Calculations on a Si DB (O_3 back-bonds) with added Br near the SiO2/Si(110) interface (a-SiO2 side of interface 2, d = 4.3 Å) with r2SCAN (remark: one site in one model; shallow levels aren't counted; a lower structure may be missing) yield a stable charge q for EV ≤ EF ≤ EC of Si of 0.00 e.
Calculations on an O vacancy near the interface of HfO2/SiO2 on Si(001) (model 2) (in amorphous HfO2, 0.3 Å away from interface 3, which is the second interface between SiO2 and HfO2, with 3 bonds to Hf) with HSE06 (remark: one site in one model; shallow levels aren't counted; the defect moves or rebonds away from this site; a lower structure may be missing) yield a stable charge q for EV ≤ EF ≤ EC of Si of 2 e.